Simulation summary

r2SCAN+rVV10 predicts that a chromium interstitial defect (Cr_i) in α-As2Se3 (remark: this charge state isn't settled) has a distance from the Cr atom to its nearest neighbour, Se (charge +1) of 2.62 Å.

r2SCAN+rVV10 gives chromium substituting for germanium (Cr_Ge) in cristobalite-like GeSe2 (I-42d) a distance from the Cr atom to its nearest neighbour, Se (charge -3) of 2.45 Å and a displacement of the Cr atom from the lattice site (charge -3) of 0.53 Å.